When neutral Cu in an interstitial position in CaInVF$_6$ [P312] (27-atom cell) is calculated with PBEsol+DMFT, the largest long-lived d-shell local moment in the paramagnetic state is 2.944 μ_B and the largest instantaneous d-shell moment m$_{inst}$ is 3.003 μ_B.
When MgY2Ag [P4/mmm] is calculated with r2SCAN, the unit-cell edge length a is 3.710 Å, the c lattice constant is 7.455 Å, the ρ$_{calc}$ is 5.016 g/cm3, the mean nearest-neighbor separation is 3.187 Å and the min. internuclear distance is 3.155 Å.
When the (11$\bar{2}$0) face of InSbTe$_2$ [R3m] (8.6 Å film) is calculated with MGGAC, the electron affinity (EA) is 4.10 eV.
When a Rh substitutional on Si in η-Fe$_5$Si$_3$ (8.33% Rh) is calculated with rMS-RPBEl, the density of states within about 0.4 eV of the Fermi energy is 0.608 states/eV per atom, the spin polarization near the Fermi level is -42.88 %, the total spin moment per cell is 39.14 μ_B and the largest local spin magnetic moment μ$_{spin}$ is 2.764 μ_B.
When the (100) surface of SrS3 [Aea2] (10.1 Å film) is calculated with LDA (remark: doubtful: it includes the strain energy of another functional's geometry), the E$_{surf}$ is 0.40 J/m2.
When α-lead dioxide is calculated with PBEsol, the B$_0$ is 111 GPa. Experiment gives PbO2 (Pbcn) a bulk modulus of 141 GPa (II).
When a neutral Ga vacancy (3-fold site) in Sr5Ga9 [C2/m] (42-atom cell, Sr-rich) is calculated with MACE-MPA-0 (machine-learned potential), the defect formation enthalpy ΔH$_f$ is 0.46 eV.
We ran PET-OMat-S (machine-learned potential) on the (10$\bar{1}$0) face of Ag$_5$Al [P$\bar{3}$m1] (10.0 Å film) and found that its E$_{surf}$ is 0.78 J/m2.